Within HSE06, the Ca$_2$MgS$_3$ (11-20) surface (P-3m1, No. 164) (d$_{slab}$ = 9.7 Å) is found to have an ionization potential of 5.06 eV.
Within SG4, the Pb$_2$SSe$_2$Sn (11-20) surface (P-3m1, No. 164) (d$_{slab}$ = 8.5 Å) is found to have an ionization potential of 4.19 eV.